DFT results

* HfMnP (space group #62): DFT (r2SCAN) enthalpy of formation -1.04 eV atom⁻¹
* ZrTi₃As₂ (space group #107): the RPA on formation and cohesion (on r²SCAN's orbitals) atomisation energy per atom within the random phase approximation (RPA) 5.17 eV atom⁻¹
* CuSn₂As₃ (space group #9): DFT (r2SCAN) calculated density 5.69 g/cm3, energy above the lowest-energy combination of other phases -48 meV per atom, cohesive energy Ec 3.27 eV atom⁻¹, DOS at EF 0.01 per eV per atom
* CaIr2Ge2 (space group I4/mmm): r²SCAN+DMFT at 600 K with a fixed double counting, paramagnetic charge gap of the paramagnetic DMFT solution 0.0 eV, DMFT mass enhancement 1.04, electronic specific heat coefficient γ per formula unit from dynamical mean-field theory 2.8 mJ/(mol K²), largest unscreened (instantaneous) local moment along one axis within DMFT 1.24 μ_B, largest long-time local moment (z component, paramagnetic DMFT) 0.04 μ_B